Simulation summary

Formula, Space group, System, Theory, Remark, Result
theta-alumina, -, "N-vacancy pair (N_O–V_Al), charge -3, spin 1/2, on the Al site with 4 O at a mean 1.77 Å and the O site with 3 Al at a mean 1.83 Å, about Cs symmetry, nucleus: Al with 4 O at 1.76 to 1.83 Å, 2.47 Å from the atom with the most spin, mean of 2 alike", PBEsol on HSE06 geometries, -, quadrupole coupling eQVzz/h of ²⁷Al -9.26 MHz; net spin on the atom (in its Voronoi cell) -0.004 electrons
wurtzite AlN, P63mc, "Ti on Al's site next to Zr on Al's site, charge 0, spin 1, about Cs symmetry, nucleus: Al with 4 N at 1.83 to 1.90 Å, 3.23 Å from the atom with the most spin, mean of 2 alike", DD-PBE0 on HSE06 geometries, the ground state is unsure, quadrupole coupling eQVzz/h of ²⁷Al 3.51 MHz; net spin on the atom (in its Voronoi cell) 0.014 electrons
baddeleyite (zirconia), -, "Al-N pair (Al_Zr–N_O), charge +1, spin 1/2, on the O site with 3 Zr at a mean 2.09 Å, about C1 symmetry, nucleus: Al with 4 O at 1.79 to 2.08 Å and 1 N at 1.93 Å, part of the defect, 1.93 Å from the atom with the most spin", HSE06 hybrid DFT, this charge is never the stable one, quadrupole coupling eQVzz/h of ²⁷Al -7.13 MHz; field-gradient asymmetry η 0.62; net spin on the atom (in its Voronoi cell) -0.002 electrons; net s spin on the atom (in its PAW sphere) -0.003 electrons; net p spin on the atom (in its PAW sphere) -0.004 electrons; net d spin on the atom (in its PAW sphere) 0.001 electrons
diamond (carbon), -, "Al-B pair (Al_C–B_C), charge +1, spin 1/2, about Cs symmetry, nucleus: Al with 3 C at 1.80 to 1.84 Å and 1 B at 1.92 Å, part of the defect, 1.84 Å from the atom with the most spin", PBEsol on HSE06 geometries, "probably depends on the cell's size; the sign means little, as η is near 1", quadrupole coupling eQVzz/h of ²⁷Al 23.5 MHz